First-principles data

TiNbMnRu intermetallic (F-43m), (110) face, 8.6 Å slab by DFT (PBEsol) → surface energy σ 2.87 J/m²
CuGaSn intermetallic (R-3m), (10-11) face, 11.0 Å slab by HISS (remark: doubtful: it includes the strain energy of another functional's geometry) → surface energy σ 0.81 J/m²
MgIrAgIn intermetallic (F-43m), (110) face, 9.1 Å slab by HSE06 hybrid DFT (remark: doubtful: it includes the strain energy of another functional's geometry) → surface energy σ 1.06 J/m²
Cs2RbAsF6 (Fm-3m), (110) face, 13.3 Å slab by DFT-LDA (remark: doubtful: it includes the strain energy of another functional's geometry) → surface energy σ 0.31 J/m²
Sc2CS (P63/mmc), (11-20) face, 6.8 Å slab by DFT (PBEsol) → surface energy σ 1.75 J/m²
CaLa2Pd (Pnma), (001) surface, 9.6 Å film by vdW-DF3-opt1 (remark: doubtful: it includes the strain energy of another functional's geometry) → surface energy σ 0.90 J/m²
MgZr2Ir3 intermetallic (P4/mmm), (101) face, 12.4 Å slab by DFT-LDA (remark: doubtful: it includes the strain energy of another functional's geometry) → surface energy σ 2.50 J/m²
nickel arsenide (Ni2As) (Fm-3m), (111) face, 9.3 Å slab by SOGGA → surface energy σ 1.09 J/m²
silver oxide (Ag3O4) (P21/c), (010) face, 9.2 Å slab by DFT (PBEsol) → surface energy σ 1.06 J/m²
K2NbCl6 (P-3m1), (10-10) surface, 11.9 Å film by DFT (PBEsol) → surface energy σ 0.11 J/m²
rubidium silver mercury selenide (RbAgHgSe2) (C2/m), (010) face, 6.6 Å slab by DFT-LDA (remark: doubtful: it includes the strain energy of another functional's geometry) → surface energy σ 0.41 J/m²
Rh4Ni intermetallic (I4/mmm), (001) face, 18.2 Å slab by PET-OMat-S (machine-learned potential) → surface energy σ 2.45 J/m²
HfTi2SiO8 (Imm2), (100) face, 9.6 Å slab by DFT-LDA (remark: doubtful: it includes the strain energy of another functional's geometry) → surface energy σ 1.12 J/m²
ordered LaAs0.5Sb0.5 (P4/mmm), (110) face, 15.7 Å slab by r2SCAN+D3(BJ)-ATM → surface energy σ 0.65 J/m²
AlAsO4 (Cmmm), (100) surface, 6.0 Å film by r2SCAN meta-GGA → surface energy σ 2.21 J/m²
yttrium nickel phosphide (YNiP2) (I-4m2), (100) face, 9.4 Å slab by HSE06 hybrid DFT (remark: doubtful: it includes the strain energy of another functional's geometry) → surface energy σ 1.68 J/m²
IrRh2CoAl4 (R-3m), (11-20) surface, 6.2 Å film by r2SCAN meta-GGA → surface energy σ 2.04 J/m²
barium copper manganese selenide (BaCuMnSe3) (Cmcm), (110) face, 7.6 Å slab by HSE06 hybrid DFT (remark: doubtful: it includes the strain energy of another functional's geometry) → surface energy σ 0.26 J/m²
LaZnSi (P-6m2), (11-20) surface, 4.2 Å film by DFT (PBEsol) → surface energy σ 1.35 J/m²
Sc2Hf2Co3 intermetallic (R-3m), (10-11) face, 11.2 Å slab by HSE06 hybrid DFT (remark: doubtful: it includes the strain energy of another functional's geometry) → surface energy σ 1.93 J/m²
magnesium boride (MgB4) (Pnma), (001) face, 11.1 Å slab by r2SCAN meta-GGA → surface energy σ 2.37 J/m²
vanadium molybdenum boride (VMo2B2) (P4/mbm), (101) face, 8.2 Å slab by r2SCAN+SOC (remark: doubtful: it includes the strain energy of another functional's geometry) → surface energy σ 3.65 J/m²
titanium vanadium carbide (Ti2V2C3) (C2/m), (010) face, 6.0 Å slab by DFT (PBEsol) → surface energy σ 3.71 J/m²
GdPdBi intermetallic (F-43m), (110) face, 11.8 Å slab by HSE06 hybrid DFT (remark: doubtful: it includes the strain energy of another functional's geometry) → surface energy σ 1.09 J/m²
calcium manganese iridium germanide (CaMnIrGe2) (I-4m2), (100) face, 6.0 Å slab by HSE06 hybrid DFT (remark: doubtful: it includes the strain energy of another functional's geometry) → surface energy σ 1.25 J/m²
Nb5Bi intermetallic (Cmmm), (100) face, 6.9 Å slab by r2SCAN meta-GGA → surface energy σ 1.86 J/m²
Ag4Cu3 (C2/m), (001) surface, 15.1 Å film by DFT (PBEsol) → surface energy σ 1.17 J/m²
Ba2Pt2In intermetallic (C2/c), (010) face, 6.2 Å slab by DFT (PBEsol) → surface energy σ 0.79 J/m²
yttrium scandium selenide (YScSe2) (P-3m1), (11-20) face, 9.5 Å slab by MS-PBEl → surface energy σ 0.85 J/m²
ordered In0.6Al0.4P (C2), (100) face, 9.0 Å slab by MS0 (remark: doubtful: it includes the strain energy of another functional's geometry) → surface energy σ 1.60 J/m²
Ti2Rh (I4/mmm), (110) surface, 6.4 Å film by r2SCAN meta-GGA → surface energy σ 2.29 J/m²
copper platinum antimonide (CuPtSb) (F-43m), (110) face, 12.9 Å slab by AM05 (remark: doubtful: it includes the strain energy of another functional's geometry) → surface energy σ 1.04 J/m²